Simulation summary

r2SCAN+rVV10 run on SrTiO3 in non-crystalline form, reaction Ti-O + NH3 → Ti-NH2 + H-O of one molecule with one Ti-O bond, at one 1.77 Å bond picked for a low transition state, with the attacked Ti bonded to 5 O, and the leaving O to 1 Ti and 3 Sr at angles of 91°, 100° and 147° to the bond, before the molecule comes (remark: a learned potential made the glass) finished: Bader charge on the attacked Ti atom = 2.22 e, leaving O Bader charge = -1.26 e